First-principles data

Compound; Case; Method; Remark; Result
free pair of neutral aluminum and indium atoms; pair energy minus the sum of the isolated-atom energies, lowest state found; scalar-relativistic r2SCAN; not checked against measurements; "interaction energy (1.8 Å apart) 3.499 eV; interaction energy (2 Å apart) 0.633 eV; interaction energy (2.2 Å apart) -0.753 eV; interaction energy (2.4 Å apart) -1.324 eV"
free pair of neutral krypton and lanthanum atoms; pair energy minus the sum of the isolated-atom energies, lowest state found; scalar-relativistic LDA; not checked against measurements; "interaction energy (0.8 Å apart) 583.8 eV; interaction energy (0.9 Å apart) 372.9 eV; interaction energy (1 Å apart) 249.6 eV; interaction energy (1.1 Å apart) 171.7 eV; interaction energy (1.2 Å apart) 119.6 eV; interaction energy (1.3 Å apart) 83.49 eV"
an isolated pair of neutral Ne and Hf atoms; lowest electronic state found, relative to the separate atoms; scalar-relativistic ωB97M-V; not checked against measurements; "interaction energy (0.6 Å apart) 571.4 eV; interaction energy (0.7 Å apart) 323.6 eV"
free pair of neutral silicon and molybdenum atoms; pair energy minus the sum of the isolated-atom energies, lowest state found; scalar-relativistic r2SCAN; not checked against measurements; "interaction energy (1.8 Å apart) 0.221 eV; interaction energy (2 Å apart) -1.625 eV; interaction energy (2.2 Å apart) -2.083 eV"